Calculated properties

Compound  Space group  Method  Result
ilmenite-type calcium metastannate  -  GGA-PBEsol  lowest optical phonon frequency at Γ (imaginary shown as negative) 151.3 cm^-1
Zr3SnO8  Immm  r²SCAN  mean interatomic distance between zirconium and its 6 nearest neighbouring atoms 2.106 Å